* potassium hexafluoroaluminate in I4/m, No. 87: DFT (PBEsol) average volume per atom 15.4 Å^3/atom
* Ta2Ni12AlGa in I4/mmm, No. 139: PET-OMat-S (machine-learned potential) average volume per atom 11.8 Å^3/atom